Computed values

## orthorhombic Ba2ReH7 in Fmm2
r²SCAN results
net magnetic moment μ: 0.0 μB/atom

## cubic Y11Fe12C18 in I-43m
r²SCAN results
E_f: -0.3 eV atom⁻¹

## half-Heusler TaCoSn in F-43m, temperature: 900, bands: hse06, carriers: holes, doping: 19
AMSET without the carriers' screening of phonons (r2SCAN's bands fitted to HSE06's, with spin-orbit coupling) results
p-type Seebeck coefficient S (10¹⁹ cm⁻³, 900 K, AMSET): 670 μV/K
maximum p-type power factor at 900 K from AMSET: 78.8 μW/(cm K²)
AMSET best-axis power factor S²σ at optimal hole doping at 900 K: 78.8 μW/(cm K²)
p-type power factor anisotropy at 900 K (AMSET, best-axis peak over worst-axis value at the same doping): 1.0
maximum p-type thermoelectric figure of merit at 900 K (assumed κ_L): 3.13

## orthorhombic Mn2GeAs3 in Imm2
r²SCAN results
E_f: -0.2 eV atom⁻¹

## tetragonal InAl2BiSb2 in P-4m2
r2SCAN+rVV10 results
E_f: -0.1 eV atom⁻¹

## orthorhombic MgAlIrS4 in Imma, (001) slab
r²SCAN results
specific surface energy: 0.8 J/m^2

## monoclinic MgCd3Sb4 in Pc
r2SCAN+rVV10 results
G: 21 GPa
Young's modulus (Y): 55 GPa

## MgCo2O4 in P4122
r2SCAN, quasi-harmonic to first order results
direction-averaged linear expansion coefficient α_L(300 K) computed with the r2SCAN functional: 6.0 ×10⁻⁶ K⁻¹
average linear thermal expansion coefficient from 300 to 1000 K calculated with r2SCAN: 7.9 ×10⁻⁶ K⁻¹
r2SCAN-calculated mean Grüneisen constant at 300 K: 1.13
r2SCAN thermal pressure coefficient at 300 K: 3.49 MPa/K

## trigonal Ba10AgAuV6O24 in P-3
r2SCAN+U results
net magnetic moment μ: 0.0 μB/atom

## tetragonal Sr2CoO2I2 in I4/mmm
r2SCAN+U+rVV10 results
largest site-resolved magnetic moment: 2.49 μ_B
magnetization: 0.00 T
min(E_non-FM) − E_FM: -89 meV per magnetic atom

## orthorhombic BaWO3F2 in Pmn2_1
HSE results
remark: without LO-TO splitting
highest Γ-point phonon frequency: 990 cm-1

## Al2CN in Pm
r²SCAN results
volume: 11 A^3/atom

## Lu2CrSbO7 in C2/c, temperature: 300
Boltzmann equation in PET-OMat, on a structure that the potential relaxed and DFT didn't results
average phonon broadening relative to mode frequency at 300 K from the BTE with a machine-learning force field: 3.27 %
4ph share of the total scattering rate of heat-carrying phonons at 300 K (phonon BTE with an ML potential): 9.2 %
phonon mean free path at 50% cumulative lattice thermal conductivity at 300 K (BTE, machine-learning potential): 66.5 nm

## rhombohedral KBO2 in R-3c, (01-12) slab
r²SCAN results
specific surface energy: 0.3 J/m^2

## cubic RhSbTe in P2_13, temperature: 600, bands: hse06, carriers: electrons, doping: 19
perturbation theory (r2SCAN) results
high-frequency dielectric constant used as input to AMSET: 23.2

## Hf2TlC MAX phase, start: r²SCAN
G0W0@r2SCAN results
excited-electron lifetime at 2 eV from one-shot GW: 10.1 fs
G0W0 electron inelastic mean free path at 2 eV: 6.5 nm
τ_h at 2 eV (G₀W₀): 7.4 fs
hot-hole inelastic mean free path λ_h at 2 eV from one-shot GW: 2.7 nm
G0W0 electron inelastic mean free path at 5 eV: 0.9 nm